At the r2SCAN level, a Ga atom (bonded to 4 O at 1.85 to 1.90 Å) in amorphous-phase Ga2O3 (defect-free, quenched sample 5) (remark: such values missed their lab check; a learned potential made the glass) shows a quadrupole coupling C_Q of ⁷¹Ga of -13.4 MHz and a field-gradient asymmetry η of 0.35. According to LAK on r²SCAN geometries, a Ga atom (bonded to 5 O; 3.14 Å from the defect) at an O vacancy holding two H (charge 0; as two H on metals; the missing O was bonded to 2 Ga; nearest metals Ga at 1.7 Å, Ga at 1.9 Å, Ga at 2.6 Å, In at 3.4 Å and In at 3.5 Å) in amorphous In-Ga oxide (In:Ga = 1:2) (remark: such values missed their lab check; a learned potential made the glass; includes a lasting rearrangement of the glass) has a quadrupole coupling C_Q of ⁷¹Ga of -20.5 MHz.